DFT results

We ran DD-PBE0 on HSE06 geometries on titanium-site palladium in rutile titanium dioxide (charge +2, spin 1, about Cs symmetry, nucleus: Ti with 6 O at 1.81 to 2.14 Å, 2.14 Å from the atom with the most spin) (remark: not checked against measurements; a lower, rearranged state exists) and found that its ⁴⁷Ti QCC is 18.9 MHz. We ran r2SCAN on HSE06 geometries on hafnium-site titanium paired with hafnium-site yttrium in monoclinic hafnium oxide (charge 0, spin 1/2, about C1 symmetry, nucleus: Ti with 6 O at 1.84 to 2.15 Å, part of the defect, 2.79 Å from the atom with the most spin) (remark: not checked against measurements; a lower, rearranged state exists) and found that its ⁴⁷Ti QCC is -16.7 MHz. When Pt on Ti's site in tetragonal SrTiO3 (space group I4/mcm) (charge +1, spin 1/2, about C1 symmetry, nucleus: Ti with 6 O at 1.84 to 2.07 Å, 3.98 Å from the atom with the most spin) is calculated with PBEsol on HSE06 geometries (remark: not checked against measurements; some of the distortion may be the host's own), the ⁴⁷Ti QCC is 7.84 MHz.